First-principles data

Within r2SCAN on HSE06 geometries, In at a substitutional site (InSi) in Si-I (charge 0, spin 1/2, about Cs symmetry, nucleus: Si with 4 Si at 2.35 to 2.36 Å, 6.14 Å from the atom with the most spin, mean of 2 alike) (remark: the cell is far too small for this state) is found to have a Voronoi spin population of the atom of 0.019 electrons.